| Formula | Symmetry | Case | Functional | Remark | Result |
|---|---|---|---|---|---|
| otherwise H-covered Ge(001)-2×1, with its top layer of Si | - | band of the wag of SiH2 bonded to two Ge (mixed with the bend of SiH bonded to Cl and two Ge; one mode per cell) at the reacting site before the step Cl* + H* → HCl(g) (with both atoms from the first of two neighbouring top atoms that aren't dimerised (SiH-Cl and SiH-H); each site atom also has an outer H), 2.6 nm² surface cell | r2SCAN+rVV10 | - | band position (harmonic approximation) 651 1/cm; ω$_{harm}$ (D in place of H) 484 1/cm |
| α-cristobalite SiO2(101) with 4.9 single silanols per nm² | - | band of the symmetric Si-Cl stretch of Cl bonded to Si (mixed with the skeletal bend at Si bonded to C, two Cl and O; one mode per cell) at the reacting site after the step O-H* + Si(nPr)Cl3 → O-Si(nPr)Cl2* + HCl, 1.6 nm² cell | rev-vdW-DF2 | such values missed their lab check in r2SCAN+rVV10; the product may have lower forms | band position (harmonic approximation) 483 1/cm |
| bare W(110) surface | - | band of the in-plane vibration of H bonded to three W (the lower in wavenumber of 2 such; one mode per cell) at the reacting site before the step Cl* + H* → HCl (earlier: HCl dissociates at a bond to H), 1.1 nm² surface cell | PBEsol | such values missed their lab check in r2SCAN+rVV10 | band position (harmonic approximation) 794 1/cm |
| gaseous Mo(NH2) | - | name: amidomolybdenum | ωB97X-D3(BJ) | a structure keeps a stray imaginary mode | harmonic wavenumber of normal mode 2 of 6 in order of increasing frequency 584 1/cm; harmonic wavenumber of normal mode 3 of 6 in order of increasing frequency 636 1/cm; harmonic wavenumber of normal mode 4 of 6 in order of increasing frequency 1556 1/cm; harmonic wavenumber of normal mode 5 of 6 in order of increasing frequency 3577 1/cm; harmonic wavenumber of normal mode 6 of 6 in order of increasing frequency 3669 1/cm |
| β-Si$_3$N$_4$(0001) surface terminated with 6.0 NH$_2$ and 6.0 NH per nm² | - | band of the antisymmetric C-H stretch of CH3 bonded to Si (4 modes per cell) at the reacting site after the step N-H* + SiMe3(NMe2) → N-SiMe2(NMe2)* + CH4, 1.5 nm² surface cell | rev-vdW-DF2 | such values missed their lab check in r2SCAN+rVV10; the product may have lower forms | intensity-weighted band center in the harmonic approximation 3003 1/cm |
| alpha-Al$_2$O$_3$ | - | Hf$_{\mathrm{Al}}$–H$_{\mathrm{i}}$ center, charge -2, C1 symmetry, local vibrational mode: the 2nd highest of 3 | RPBE at r2SCAN's lattice | - | harmonic wavenumber ν̃ 1736 1/cm |
| H-terminated Si(100)-(2×1) (one H per dimer atom) | - | band of the antisymmetric Si-O stretch of O bonded to C and Si (mixed with the skeletal bend at Si bonded to C, two O and Si; one mode per cell) at the reacting site after the step Si-H* + Si(nPr)(OMe)3 → Si-Si(nPr)(OMe)2* + MeOH, 1.2 nm² surface cell | r2SCAN+rVV10 | the product may have lower forms | band position (harmonic approximation) 811 1/cm; ω$_{harm}$ (D in place of H) 773 1/cm |
| GaN (gallium nitride) | - | Si$_{\mathrm{Ga}}$–N$_{\mathrm{i}}$ center, charge 0, Cs symmetry, local vibrational mode: the 11th highest of 11, in a phonon gap | r2SCAN | its lab check passed, but had no case like this | harmonic wavenumber ν̃ 397 1/cm; harmonic vibrational frequency with the defect's ¹⁴N replaced by ¹⁵N 396 1/cm; harmonic frequency with the defect's ²⁸Si replaced by ³⁰Si 394 1/cm |
| monoclinic HfO2 | P21/c | Si on Hf's site next to Y on Hf's site, charge -1, C1 symmetry, local vibrational mode: the 2nd highest of 3, mainly a stretch of O-Si | RPBE at r2SCAN's lattice | its lab check passed, but had no case like this; the structure may be metastable in r2SCAN | harmonic wavenumber ν̃ 853 1/cm |
| zinc-blende SiGe | - | H$_{\mathrm{i}}$–O$_{\mathrm{i}}$ center, an ordered alloy, charge -1, Cs symmetry, local vibrational mode: the highest of 8, mainly a stretch of Si-H | RPBE at r2SCAN's lattice | rough, as the stretch pulls hard on its neighbours | harmonic wavenumber for a supercell of 64 lattice sites with single-k-point sampling 1441 1/cm |
| H/4H-SiC(000$\bar{1}$) with bilayer steps | - | loss peak (mostly the Si-H stretch of SiH bonded to three C) in the infrared difference spectrum (after less before, reacting groups only, field normal to the surface, 20 cm-1 line width) of the step SiH2(g) + H* → SiH3* (at a surface Si atom at a step's edge; with very narrow terraces), 2.6 nm² surface cell | r2SCAN+rVV10 | the product may have lower forms | band position (harmonic approximation) 2132 1/cm |
| gaseous BCl2⁺ | - | singlet, cation of: boron dichloride | ωB97X-D3(BJ) | - | harmonic wavenumber of normal mode 1 of 4 in order of increasing frequency 334 1/cm; harmonic wavenumber of normal mode 2 of 4 in order of increasing frequency 334 1/cm; harmonic wavenumber of normal mode 3 of 4 in order of increasing frequency 570 1/cm; harmonic wavenumber of normal mode 4 of 4 in order of increasing frequency 1487 1/cm |
| bixbyite In$_2$O$_3$ | - | N$_{\mathrm{O}}$–Si$_{\mathrm{In}}$ center, charge 0, C1 symmetry, further mode above the host's phonon bands: the only one, largest on an O with 3 In as neighbours | r2SCAN | the structure may be metastable in r2SCAN | harmonic wavenumber ν̃ 690 1/cm |
| gaseous TeHI⁺ | - | doublet, cation of: hydridoiodotellurium | ωB97X-D3(BJ) | - | harmonic wavenumber of normal mode 1 of 3 in order of increasing frequency 267 1/cm; harmonic wavenumber of normal mode 2 of 3 in order of increasing frequency 660 1/cm; harmonic wavenumber of normal mode 3 of 3 in order of increasing frequency 2184 1/cm |
| bare Ru(0001) surface | - | band of the symmetric C-H stretch of CH2 bonded to C and S (one mode per cell) at the reacting site after the step EtSH → SEt* + H* (EtSH dissociates at a bond to H), 1.0 nm² surface cell | PBEsol | such values missed their lab check in r2SCAN+rVV10; the product may have lower forms | band position (harmonic approximation) 2970 1/cm |
| OH-terminated monoclinic ZrO$_2$($\bar{1}$11) (4.5 bridging OH nm⁻²) | - | band of the O-H stretch of OH bonded to two Zr (the lower in wavenumber of 2 such; one mode per cell) at the reacting site after the step O-H* + HfCl4 → O-HfCl3* + HCl, 1.3 nm² surface cell | rev-vdW-DF2 | such values missed their lab check in r2SCAN+rVV10; the product may have lower forms | band position (harmonic approximation) 3585 1/cm |
| gaseous MnBr2 | - | name: manganese dibromide | ωB97X-D3(BJ) | - | harmonic wavenumber of normal mode 1 of 4 in order of increasing frequency 61 1/cm; harmonic wavenumber of normal mode 2 of 4 in order of increasing frequency 62 1/cm; harmonic wavenumber of normal mode 3 of 4 in order of increasing frequency 211 1/cm; harmonic wavenumber of normal mode 4 of 4 in order of increasing frequency 400 1/cm |